Calculated properties

Formula  Space group  Functional  Remark  Energy of mixing from TiO2 and GeO2 in the P3221 structure [meV/atom]
TiGe₂O₆  C2, #5  DFT (PBEsol)  doubtful: the cell and its end members may not have kept one structure  -0.046